First-principles data

r²SCAN predicts that PbCd3(CO3)4 in R32 has an electrons per atom (filled shells, Pb 6s) of 1.9, a band centre from the valence band top (filled shells, Pb 6s) of -5.41 eV, an electrons per atom (filled shells, Pb 6p) of 0.8, a band centre from the valence band top (filled shells, Pb 6p) of -4.44 eV, an electrons per atom (filled shells, Cd 4d) of 10 and a band centre from the valence band top (filled shells, Cd 4d) of -6.54 eV.
r²SCAN gives cubic Ba6 Ce1 O8 in No. 225 an electrons per atom (filled shells, Ba 5p) of 5.9, a band centre from the valence band top (filled shells, Ba 5p) of -10.93 eV, an electrons per atom (filled shells, Ce 5d) of 1.6, a band centre from the valence band top (filled shells, Ce 5d) of -1.71 eV, an electrons per atom (filled shells, Ce 4f) of 0.9 and a band centre from the valence band top (filled shells, Ce 4f) of -0.62 eV.
r²SCAN+rVV10 predicts that triclinic C₁₃H₁₉Cl₂NO in No. 2 has an electrons per atom (filled shells, N 2p) of 3.6, a band centre from the valence band top (filled shells, N 2p) of -6.91 eV, an electrons per atom (filled shells, Cl 3p) of 5.4 and a band centre from the valence band top (filled shells, Cl 3p) of -1.24 eV.
r²SCAN+rVV10 gives orthorhombic Co1 Cs2 Rh1 S4 in No. 70 an electrons per atom (filled shells, S 3p) of 4.7 and a band centre from the valence band top (filled shells, S 3p) of -3.39 eV.
r²SCAN gives hexagonal Ag3 Cu2 Y3 in No. 189 an electrons per atom (filled shells, Y 4d) of 2.2, a band centre from the Fermi level (filled shells, Y 4d) of -2.11 eV, an electrons per atom (filled shells, Cu 3d) of 9.7, a band centre from the Fermi level (filled shells, Cu 3d) of -3.36 eV, an electrons per atom (filled shells, Ag 4d) of 9.8 and a band centre from the Fermi level (filled shells, Ag 4d) of -5.15 eV.
r²SCAN predicts that orthorhombic La1 Mg2 Ru1 in No. 62 has an electrons per atom (filled shells, La 5d) of 2.6, a band centre from the Fermi level (filled shells, La 5d) of -2.18 eV, an electrons per atom (filled shells, La 4f) of 0.3, a band centre from the Fermi level (filled shells, La 4f) of -1.72 eV, an electrons per atom (filled shells, Ru 4d) of 7.7 and a band centre from the Fermi level (filled shells, Ru 4d) of -2.03 eV.
r²SCAN predicts that ScNi2Ga3 in P6/mmm has an electrons per atom (filled shells, Ga 4p) of 2.5 and a band centre from the Fermi level (filled shells, Ga 4p) of -4.05 eV.
r²SCAN gives orthorhombic Ir2 Ta1 Zn1 in No. 47 an electrons per atom (filled shells, Ta 5d) of 3.9, a band centre from the Fermi level (filled shells, Ta 5d) of -3.75 eV, an electrons per atom (filled shells, Ir 5d) of 8.1, a band centre from the Fermi level (filled shells, Ir 5d) of -3.38 eV, an electrons per atom (filled shells, Zn 3d) of 9.9 and a band centre from the Fermi level (filled shells, Zn 3d) of -7.61 eV.
r²SCAN+rVV10 gives orthorhombic S1 Se3 Sn3 in No. 63 an electrons per atom (filled shells, Sn 5s) of 1.7, a band centre from the Fermi level (filled shells, Sn 5s) of -6.38 eV, an electrons per atom (filled shells, Sn 5p) of 1.9, an electrons per atom (filled shells, Se 4p) of 4.4, a band centre from the Fermi level (filled shells, Se 4p) of -3.25 eV and an electrons per atom (filled shells, S 3p) of 4.6.
r²SCAN gives tetragonal Ga2 Pt9 Zn1 in No. 123 an electrons per atom (filled shells, Pt 5d) of 9.0, a band centre from the Fermi level (filled shells, Pt 5d) of -3.40 eV, an electrons per atom (filled shells, Zn 3d) of 10, a band centre from the Fermi level (filled shells, Zn 3d) of -7.02 eV, an electrons per atom (filled shells, Ga 4s) of 1.3 and a band centre from the Fermi level (filled shells, Ga 4s) of -6.76 eV.
r²SCAN predicts that Fe2AlGe in P4/mmm has an electrons per atom (filled shells, Ge 4p) of 2.9 and a band centre from the Fermi level (filled shells, Ge 4p) of -4.87 eV.
r²SCAN gives Nb4GaSi in P4/mcc an electrons per atom (filled shells, Si 3p) of 2.8 and a band centre from the Fermi level (filled shells, Si 3p) of -3.89 eV.
r²SCAN predicts that monoclinic B3 K1 O7 Se1 in No. 14 has an electrons per atom (filled shells, K 3p) of 6.0, a band centre from the valence band top (filled shells, K 3p) of -10.71 eV, an electrons per atom (filled shells, B 2p) of 1.1, a band centre from the valence band top (filled shells, B 2p) of -5.45 eV, an electrons per atom (filled shells, Se 4p) of 2.2 and a band centre from the valence band top (filled shells, Se 4p) of -4.55 eV.
r²SCAN predicts that orthorhombic B4 Cr1 Nd1 in No. 55 has an electrons per atom (filled shells, Nd 5d) of 2.1, a band centre from the Fermi level (filled shells, Nd 5d) of -3.73 eV, an electrons per atom (filled shells, Cr 3d) of 4.9, a band centre from the Fermi level (filled shells, Cr 3d) of -2.48 eV, an electrons per atom (filled shells, B 2p) of 2.4 and a band centre from the Fermi level (filled shells, B 2p) of -3.99 eV.
r²SCAN predicts that tetragonal Ni5 Pt1 Sn2 in No. 139 has an electrons per atom (filled shells, Sn 5p) of 2.9 and a band centre from the Fermi level (filled shells, Sn 5p) of -4.64 eV.
r²SCAN predicts that monoclinic F8 Sr2 Zr1 in No. 12 has an electrons per atom (filled shells, Zr 4d) of 1.4, a band centre from the valence band top (filled shells, Zr 4d) of -3.18 eV, an electrons per atom (filled shells, F 2p) of 5.7 and a band centre from the valence band top (filled shells, F 2p) of -1.46 eV.
r²SCAN gives hexagonal Eu1 Pd2 Pt3 in No. 191 an electrons per atom (filled shells, Pt 5d) of 8.9 and a band centre from the Fermi level (filled shells, Pt 5d) of -3.19 eV.
r²SCAN+rVV10 gives rhombohedral Br2 La2 Pb1 in No. 166 an electrons per atom (filled shells, Pb 6s) of 1.4, a band centre from the valence band top (filled shells, Pb 6s) of -7.86 eV, an electrons per atom (filled shells, Pb 6p) of 3.0, a band centre from the valence band top (filled shells, Pb 6p) of -0.91 eV, an electrons per atom (filled shells, La 5d) of 1.8 and an electrons per atom (filled shells, La 4f) of 0.2.
r²SCAN gives triclinic B1 O8 P2 Rb1 Zn1 in No. 2 an electrons per atom (filled shells, Rb 4p) of 6.0, a band centre from the valence band top (filled shells, Rb 4p) of -8.22 eV, an electrons per atom (filled shells, Zn 3d) of 9.9, a band centre from the valence band top (filled shells, Zn 3d) of -3.50 eV, an electrons per atom (filled shells, B 2p) of 1.1 and a band centre from the valence band top (filled shells, B 2p) of -6.73 eV.
r²SCAN+rVV10 gives rhombohedral Gd1 Li1 Te2 in No. 166 an electrons per atom (filled shells, Gd 5d) of 1.9, an electrons per atom (filled shells, Gd 4f) of 7.1, a band centre from the valence band top (filled shells, Gd 4f) of -5.18 eV, an electrons per atom (filled shells, Te 5s) of 1.7, a band centre from the valence band top (filled shells, Te 5s) of -10.34 eV and an electrons per atom (filled shells, Te 5p) of 4.8.
r²SCAN predicts that tetragonal ordered Hf₀.₅Zr₀.₅O₂ in No. 125 has an electrons per atom (filled shells, Hf 5d) of 1.6, a band centre from the valence band top (filled shells, Hf 5d) of -3.30 eV, an electrons per atom (filled shells, Zr 4d) of 1.7, a band centre from the valence band top (filled shells, Zr 4d) of -3.15 eV, an electrons per atom (filled shells, O 2p) of 4.9 and a band centre from the valence band top (filled shells, O 2p) of -2.19 eV.
r²SCAN+U gives monoclinic Ba1 Ce1 I4 in No. 15 an electrons per atom (filled shells, Ba 5p) of 6.0, a band centre from the Fermi level (filled shells, Ba 5p) of -15.71 eV, an electrons per atom (filled shells, Ce 5d) of 1.8, an electrons per atom (filled shells, Ce 4f) of 1.4, a band centre from the Fermi level (filled shells, Ce 4f) of -1.01 eV and an electrons per atom (filled shells, I 5p) of 5.5.
r²SCAN gives orthorhombic Al1 V14 W1 in No. 65 an electrons per atom (filled shells, V 3d) of 4.0, a band centre from the Fermi level (filled shells, V 3d) of -1.47 eV, an electrons per atom (filled shells, W 5d) of 5.2, a band centre from the Fermi level (filled shells, W 5d) of -2.26 eV, an electrons per atom (filled shells, Al 3p) of 2.7 and a band centre from the Fermi level (filled shells, Al 3p) of -2.82 eV.
r²SCAN+rVV10 gives tetragonal Ag1 In5 Se8 in No. 111 an electrons per atom (filled shells, Ag 4d) of 9.8, a band centre from the valence band top (filled shells, Ag 4d) of -2.95 eV, an electrons per atom (filled shells, In 5s) of 1.0, a band centre from the valence band top (filled shells, In 5s) of -6.30 eV, an electrons per atom (filled shells, In 5p) of 1.6 and an electrons per atom (filled shells, Se 4p) of 4.5.
r²SCAN predicts that Nb2SnC in C2/m has an electrons per atom (filled shells, C 2p) of 3.2 and a band centre from the Fermi level (filled shells, C 2p) of -4.75 eV.
r²SCAN predicts that orthorhombic Ir1 La1 Sn1 in No. 62 has an electrons per atom (filled shells, Sn 5s) of 1.3, a band centre from the Fermi level (filled shells, Sn 5s) of -7.91 eV, an electrons per atom (filled shells, Sn 5p) of 2.6 and a band centre from the Fermi level (filled shells, Sn 5p) of -3.14 eV.
r²SCAN predicts that Y2NiRh2 in Immm has an electrons per atom (filled shells, Y 4d) of 2.0, a band centre from the Fermi level (filled shells, Y 4d) of -2.45 eV, an electrons per atom (filled shells, Ni 3d) of 8.8, a band centre from the Fermi level (filled shells, Ni 3d) of -1.52 eV, an electrons per atom (filled shells, Rh 4d) of 8.4 and a band centre from the Fermi level (filled shells, Rh 4d) of -2.52 eV.
r²SCAN predicts that orthorhombic Fe1 Ga4 Ni1 Sc2 in No. 38 has an electrons per atom (filled shells, Ga 4s) of 1.1, a band centre from the Fermi level (filled shells, Ga 4s) of -6.84 eV, an electrons per atom (filled shells, Ga 4p) of 2.5 and a band centre from the Fermi level (filled shells, Ga 4p) of -3.19 eV.
r²SCAN+rVV10 gives monoclinic K2 Rb1 Te4 U1 in No. 10 an electrons per atom (filled shells, Rb 4p) of 6.0, a band centre from the valence band top (filled shells, Rb 4p) of -10.62 eV, an electrons per atom (filled shells, K 3p) of 6.0, a band centre from the valence band top (filled shells, K 3p) of -13.92 eV, an electrons per atom (filled shells, U 6d) of 2.6 and an electrons per atom (filled shells, U 5f) of 2.9.
r²SCAN+rVV10 predicts that rhombohedral P4 Sn3 in No. 166 has an electrons per atom (filled shells, Sn 5s) of 1.5, a band centre from the Fermi level (filled shells, Sn 5s) of -7.42 eV, an electrons per atom (filled shells, Sn 5p) of 2.2, a band centre from the Fermi level (filled shells, Sn 5p) of -4.56 eV, an electrons per atom (filled shells, P 3p) of 3.6 and a band centre from the Fermi level (filled shells, P 3p) of -4.11 eV.
r²SCAN gives monoclinic Au5 In2 Pd5 in No. 12 an electrons per atom (filled shells, In 5p) of 2.1 and a band centre from the Fermi level (filled shells, In 5p) of -4.14 eV.
r²SCAN+rVV10 predicts that rhombohedral At1 Ba10 Br4 N5 in No. 166 has an electrons per atom (filled shells, Ba 5p) of 6.0, a band centre from the valence band top (filled shells, Ba 5p) of -12.66 eV, an electrons per atom (filled shells, N 2p) of 4.8, a band centre from the valence band top (filled shells, N 2p) of -0.51 eV, an electrons per atom (filled shells, At 6p) of 5.6 and a band centre from the valence band top (filled shells, At 6p) of -2.88 eV.